{"compound": "4H-SnS2", "space_group": "P63mc", "system": "+2% uniaxial strain along [11-20], other dimensions held", "method": "HSE06+BSE", "median energy of the optical transitions [eV]": 5.545}